According to the learned potential PET-MAD (on structures that it relaxed and DFT didn't), ZnCo2O4 (space group Fd-3m) (ion: Cu, by: interstitial) has a migration energy of interstitial copper from a machine-learned potential of 0.34 eV and a ML-potential 3D percolation barrier for interstitial Cu migration of 0.34 eV. According to the learned potential PET-MAD (on structures that it relaxed and DFT didn't), BaB$_{4}$O$_{7}$ (space group Pmn2$_{1}$) (ion: Cu, by: interstitial) has a migration energy of interstitial copper from a machine-learned potential of 1.89 eV and a ML-potential 3D percolation barrier for interstitial Cu migration of 2.09 eV. According to the learned potential PET-MAD (on structures that it relaxed and DFT didn't), calcite-type AlBO$_{3}$ (ion: Cu, by: interstitial) has a migration energy of interstitial copper from a machine-learned potential of 0.50 eV and a ML-potential 3D percolation barrier for interstitial Cu migration of 1.13 eV. At the the learned potential PET-MAD (on structures that it relaxed and DFT didn't) level, orthorhombic perovskite HfSrO$_{3}$ (space group Pnma) (ion: Cu, by: interstitial) shows a migration energy of interstitial copper from a machine-learned potential of 0.96 eV and a ML-potential 3D percolation barrier for interstitial Cu migration of 1.45 eV.